Calculated properties

Within a photodiode's simulation (drift-diffusion, with HSE06's gap and AMSET on r²SCAN's bands), Ba$_2$Mg$_4$BiSb$_3$ (#164) (wavelength: 580, thickness: 500, diameter: 5, bias: 0, gap: HSE06, bands: semilocal) is found to have a photodiode 3 dB bandwidth of 8.19 GHz, a photodiode quantum efficiency (QE) at 580 nm of 100 %, an efficiency-bandwidth product of 8.19 GHz and a J$_{sat}$ of 624.3 A/cm².

Within a photodiode's simulation (drift-diffusion, with HSE06's gap and carriers and r²SCAN+rVV10's spectrum), In$_5$As$_3$P$_2$ (#44) is found to have a photodiode 3 dB bandwidth of 35.95 GHz, an efficiency-bandwidth product of 35.87 GHz, a J$_{sat}$ of 4452.6 A/cm² and a photodiode quantum efficiency (QE) at 850 nm of 100 %.

Ge$_{31}$Si (#156) (wavelength: 940, thickness: 600, diameter: 5, bias: 1.2, gap: HSE06, bands: hse06) was studied in a photodiode's simulation (drift-diffusion, with HSE06's gap and carriers and r²SCAN's spectrum), where its photodiode 3 dB bandwidth equals 136.29 GHz, its photodiode quantum efficiency (QE) at 940 nm equals 79 %, its efficiency-bandwidth product equals 107.31 GHz and its J$_{sat}$ equals 57763.8 A/cm².

Within a photodiode's simulation (drift-diffusion, with HSE06's gap and AMSET on r²SCAN's bands), cadmium pyroborate (#2) (wavelength: 248, thickness: 2000, diameter: 80, bias: 5, gap: HSE06, bands: semilocal) is found to have a photodiode 3 dB bandwidth of 0.41 GHz, a photodiode quantum efficiency (QE) at 248 nm of 90 %, an efficiency-bandwidth product of 0.37 GHz and a J$_{sat}$ of 96.3 A/cm².

Y$_2$CS (#194) was studied in a photodiode's simulation (drift-diffusion, with HSE06's gap and carriers and r²SCAN's spectrum), where its photodiode 3 dB bandwidth equals 39.97 GHz, its efficiency-bandwidth product equals 39.96 GHz, its J$_{sat}$ equals 14729.7 A/cm² and its photodiode quantum efficiency (QE) at 850 nm equals 100 %.

RbNbS$_2$ (#194) (wavelength: 850, thickness: 1500, diameter: 20, bias: 2, gap: HSE06, bands: hse06) was studied in a photodiode's simulation (drift-diffusion, with HSE06's gap and carriers and r²SCAN+rVV10's spectrum) (remark: for evenly absorbed light, since the calculation absorbs none), where its photodiode 3 dB bandwidth equals 5.16 GHz and its J$_{sat}$ equals 862.1 A/cm².

HgGeSe3 (C2221) (wavelength: 470, thickness: 400, diameter: 20, bias: 0.8, gap: HSE06, bands: semilocal) was studied in a photodiode's simulation (drift-diffusion, with HSE06's gap and AMSET on r²SCAN's bands), where its photodiode 3 dB bandwidth equals 23.84 GHz, its photodiode quantum efficiency (QE) at 470 nm equals 100 %, its efficiency-bandwidth product equals 23.81 GHz and its J$_{sat}$ equals 5208.3 A/cm².

Within a photodiode's simulation (drift-diffusion, with HSE06's gap and AMSET on r²SCAN's bands), Y$_2$TeO$_6$ (#150) (wavelength: 193, thickness: 1000, diameter: 30, bias: 2, gap: HSE06, bands: semilocal) is found to have a photodiode 3 dB bandwidth of 5.22 GHz, a photodiode quantum efficiency (QE) at 193 nm of 100 %, an efficiency-bandwidth product of 5.22 GHz and a J$_{sat}$ of 909.3 A/cm².

Within a photodiode's simulation (drift-diffusion, with HSE06's gap and AMSET on r²SCAN's bands), double perovskite Ba$_2$InSbO$_6$ (wavelength: 266, thickness: 1200, diameter: 40, bias: 3, gap: HSE06, bands: semilocal) is found to have a photodiode 3 dB bandwidth of 11.06 GHz, a photodiode quantum efficiency (QE) at 266 nm of 100 %, an efficiency-bandwidth product of 11.06 GHz and a J$_{sat}$ of 1907.3 A/cm².

Within a photodiode's simulation (drift-diffusion, with HSE06's gap and carriers and r²SCAN+rVV10's spectrum), Cd$_2$SnSiAs$_4$ (#82) (wavelength: 850, thickness: 800, diameter: 10, bias: 2.8, gap: HSE06, bands: hse06) is found to have a photodiode 3 dB bandwidth of 70.37 GHz, a photodiode quantum efficiency (QE) at 850 nm of 94 %, an efficiency-bandwidth product of 65.84 GHz and a J$_{sat}$ of 25996.3 A/cm².

Within a photodiode's simulation (drift-diffusion, with HSE06's gap and AMSET on r²SCAN's bands), rutile hafnium oxide (#136) (wavelength: 213, thickness: 1200, diameter: 40, bias: 3, gap: HSE06, bands: semilocal) is found to have a photodiode 3 dB bandwidth of 4.50 GHz, a photodiode quantum efficiency (QE) at 213 nm of 2 %, an efficiency-bandwidth product of 0.09 GHz and a J$_{sat}$ of 2719.2 A/cm².

Within a photodiode's simulation (drift-diffusion, with HSE06's gap and AMSET on r²SCAN's bands), zirconium germanate (#141) (wavelength: 193, thickness: 1200, diameter: 40, bias: 3, gap: HSE06, bands: semilocal) is found to have a photodiode 3 dB bandwidth of 2.70 GHz, a photodiode quantum efficiency (QE) at 193 nm of 1 %, an efficiency-bandwidth product of 0.01 GHz and a J$_{sat}$ of 1397.6 A/cm².